compound  symmetry  system  method  remark  result
(11-20)-oriented hexagonal CaPtP surface  P-6m2  16.1 Å film  r2SCAN+D3(BJ)+SOC  -  vacuum work function 3.93 eV
tetragonal BaCa4Pd5  P4/mmm  point defect Au_Pd (13-fold site), 1 in 20  r2SCAN  -  lattice parameter a 3.584 Å; c 17.87 Å; average bond length at the dopant site (13 nearest neighbors) 3.333 Å; per-atom volume change ΔV/V0 0.457 %
hexagonal TiW2NbSe8  P-6m2  point defect Ti_W^×, 36-atom cell  LDA  -  near-Fermi-level density of states (DOS, window half-width ≈ 0.4 eV) 0.516 states/eV per atom
orthorhombic Ba3CaMg  Cmcm  -  PBEsol  -  softest optical mode frequency at q = 0 (negative if unstable) 21.44 cm^-1
cubic WAl12  Im-3  point defect Sr_W, 1 in 4  HSE06  -  energy of substitution 4.78 eV
(010)-oriented monoclinic Cu2CdGeS3Se surface  Cm  7.8 Å film  LDA  doubtful: it includes the strain energy of another functional's geometry  surface energy 0.73 J/m²
hexagonal Au5Al  P-62m  -  r2SCAN  doubtful: the k-mesh, or the interpolation on it, may be too coarse  near-Fermi-level density of states (DOS, window half-width ≈ 0.2 eV) 0.280 states/eV per atom
(110)-oriented monoclinic In2MnZr2Se6 surface  C2/m  10.9 Å film  SevenNet-0 (machine-learned potential)  -  surface energy 0.35 J/m²
(100)-oriented tetragonal BaIn3Bi surface  I4mm  4.9 Å film  PBEsol  doubtful: the cells may differ in a second way, such as a distortion that only some of them made, so their differences needn't come from the stated change  surface energy 0.47 J/m²
Co6BSi2  P-62m  neutral Co-on-Si antisite, 27-atom cell  r2SCAN+rVV10  -  near-Fermi-level density of states (DOS, window half-width ≈ 0.4 eV) 0.744 states/eV per atom; spin polarization around the Fermi energy -60.47 %; total magnetization of the cell 24.27 μ_B; maximum atom-resolved spin moment 1.827 μ_B
(001)-oriented cubic palladium phosphide sulfide surface  P213  14.5 Å film  HSE06  -  vacuum work function 5.41 eV
tetragonal silver(I) chloride  P42/mnm  -  PBEsol  -  lattice parameter a 7.057 Å; c 4.279 Å